Simulation summary

Q: What does r2SCAN+SOC give for the tin niobium oxide SnNb2O6 (No. 15)?
A: The undoped Seebeck coefficient (best conducting, 900 K) is 841 μV/K, the undoped Seebeck coefficient (second, 900 K) is 644 μV/K and the undoped Seebeck coefficient (third, 900 K) is -320 μV/K.